DFT results

Formula  Space group  System  Functional  Remark  DOS within ~0.4 eV of E_F [states/eV per atom]
L12 TiPt3  Pm-3m  cobalt replacing titanium, 1 in 8  r²SCAN  doubtful  0.494
Sr5PtAg2  C2/c  Cd substituting for Ag, 25% Cd  PBEsol  -  0.625